Computed values

Compound & Symmetry & Case & Method & Formation energy [eV per atom] & experiment \\
\hline
AlIrZr & P$\bar{6}$2m, #189 & - & r2SCAN & -1.00 & - \\
MnCuRb$_{2}$Cl$_{6}$ & R$\bar{3}$m, #166 & - & r²SCAN+U+rVV10 & -1.65 & - \\
KCaMnO4 & Cmcm & - & r²SCAN+U & -2.20 & - \\
AlGa$_{2}$Li$_{3}$O$_{6}$ & C2/m, #12 & - & r2SCAN & -2.44 & - \\
BeK$_{2}$C$_{4}$ & I$\bar{4}$2d, #122 & - & r2SCAN & 0.14 & - \\
AgMgVO4 & R-3 & - & r2SCAN & -2.20 & - \\
Mo$_{2}$VCsO$_{8}$ & P$\bar{3}$m1, #164 & - & r2SCAN & -2.31 & - \\
AlNaS$_{2}$ & P$\bar{3}$m1, #164 & - & r2SCAN & -1.37 & - \\
Ca$_{2}$GeSiN$_{4}$ & Cm, #8 & - & r²SCANh & -0.98 & - \\
Cu$_{7}$Na$_{3}$S$_{7}$ & R3m, #160 & - & r2SCAN & -0.60 & - \\
BaFeP$_{2}$O$_{8}$ & C2/m, #12 & - & r²SCAN+U & -2.47 & - \\
Ru$_{4}$Co$_{3}$KO$_{12}$ & Im$\bar{3}$, #204 & - & r2SCAN & -1.24 & - \\
KNiIO$_{6}$ (potassium nickel(IV) periodate) & P312, #149 & - & r²SCAN+rVV10 & -0.91 & - \\
Ce3NbP5 & P63/mcm & - & PBE & -1.23 & - \\
AuK$_{2}$ & I4/mcm, #140 & - & PBE & -0.21 & - \\
Ge2H2O3 & R-3 & - & r²SCAN+D4 & -1.10 & - \\
Ba$_{4}$NBr$_{4}$F & I222, #23 & - & r2SCAN & -2.39 & - \\
Ba3Cu6O8Br2 & P4/mmm & - & r²SCAN+rVV10 & -1.50 & - \\
cristobalite-type BAsO4 & I-4 & - & r²SCAN+rVV10 & -1.86 & - \\
GaNi$_{3}$ & Fm$\bar{3}$m, #225 & NM calculation & r2SCAN & -0.22 & - \\
InYBa$_{2}$Se$_{5}$ & P$\bar{1}$, #2 & - & r²SCAN+rVV10 & -1.91 & - \\
As2Te3 & P-3m1 & - & r²SCAN+D4 & 0.02 & As2Te3 (C2/m): formation enthalpy = -9 kcal/mol, or -0.0781 eV/atom (298 K) \\
alpha-manganese selenide & - & - & r2SCAN & -0.90 & formation enthalpy = -154.9 kJ/mol \\
K2BaSnTe4 & I-42m & - & r2SCAN & -1.16 & - \\